gas-phase abstraction MoHCp(CO)3 + O → MoCp(CO)3 + OH; r²SCAN-D4//ωB97X-D3(BJ) (remark: the same calculation in ωB97M-V missed its lab check on transition metals' reaction enthalpies); ΔH of reaction at 298 K -153.9 kJ mol⁻¹
gas-phase ligand exchange TiH(CH3)Cp2 + SiH4 → TiH2Cp2 + SiH3CH3; PBE0-D3(BJ)//ωB97X-D3(BJ) (remark: not checked against measurements); ΔH of reaction at 298 K -29.5 kJ mol⁻¹
gas-phase abstraction Rh(EtCp)(cod) + H → Rh(cyclo[C(CHCH3)CHCHCHCH])(cod) + H2, cod: 1,5-cyclooctadiene; PBE0-D3(BJ)//ωB97X-D3(BJ) (remark: the same calculation in ωB97M-V missed its lab check on transition metals' reaction enthalpies); ΔH of reaction at 298 K -62.1 kJ mol⁻¹
gas-phase addition pathway from VOCl<sub>3</sub> + CH<sub>3</sub>OH to V(CH<sub>3</sub>O)(OH)Cl<sub>3</sub>; PBE0-D3(BJ)//ωB97X-D3(BJ) (remark: not checked against measurements); ΔH of reaction at 298 K 32.1 kJ mol⁻¹